Computed values

AuCs2 in P-3m1, (01-12) slab | r2SCAN+rVV10 | work function Φ 1.9 eV
PrCaGe3 in Cmcm, (010) slab | r2SCAN | work function Φ 2.2 eV
Zr2RhN2Se2 in R-3m, (10-17) slab | r2SCAN | work function Φ 4.7 eV
BaGdO2 in R-3m, (01-12) surface | r2SCAN | work function Φ 2.7 eV
PrNiBi in F-43m, (100) surface, no spin | r2SCAN+rVV10 | work function Φ 3.4 eV
NiW2P4 in R-3m, (01-18) slab, no spin | r2SCAN | work function Φ 4.8 eV
In2PtPd in Fm-3m, (111) slab | r2SCAN | work function Φ 4.4 eV
Ga4Co3La in P4/mmm, (101) slab | r2SCAN | work function Φ 3.4 eV